1. Si(111), with one H on each top Si atom, etch step (*Si)3Si• + CHF3(g) → (*Si)3SiF + CHF2(g) (the dangling bond taking F from CHF3), 1.15 nm² cell: r2SCAN+rVV10 Si-F distance at the transition state (a bond that the reaction forms) 2.01 Å, F-C distance at the transition state (a bond that the reaction breaks) 1.72 Å, lower bound on the transition state's imaginary frequency 676 cm-1
2. α-quartz SiO2(0001) with 9.7 F per nm², etch step (*O)SiF3 + HF(g) + HF(g) → *OH + HF(g) + SiF4(g) (HF breaking the last Si-O back bond, with a second HF as the proton's relay; once the site has reacted with 1 HF), 1.44 nm² cell: r2SCAN+rVV10 (remark: the saddle covers only a later part of the step) Si-F distance at the transition state (a bond that the reaction forms) 1.87 Å, F-H distance at the transition state (a bond that the reaction forms) 1.38 Å, O-H distance at the transition state (a bond that the reaction forms) 1.73 Å, F-H distance at the transition state (a bond that the reaction breaks, shorter of two) 0.97 Å, F-H distance at the transition state (a bond that the reaction breaks, longer of two) 1.00 Å, Si-O distance at the transition state (a bond that the reaction breaks) 1.78 Å